Simulation summary

Ho<sub>3</sub>CuGeS<sub>7</sub> (P6<sub>3</sub>, #173)
functional: DD-r2SCANH
remark: 4f levels left out
smallest vertical gap relative to the band gap E<sub>g</sub>, both from DD-r2SCANH: 0.00 eV

Zn<sub>3</sub>Al<sub>2</sub>S<sub>6</sub> (R3, #146)
functional: DD-r2SCANH with spin-orbit coupling
smallest vertical gap relative to the band gap E<sub>g</sub>, both from DD-r2SCANH: 0.00 eV

ScAsS4 (P-1)
functional: DD-r2SCANH with spin-orbit coupling
smallest vertical gap relative to the band gap E<sub>g</sub>, both from DD-r2SCANH: 0.05 eV